crystal; symmetry; method; mean distance between the magnesium site and the 7 closest atoms [angstrom]
MgO3Zr; No. 8; GGA-PBE; 2.350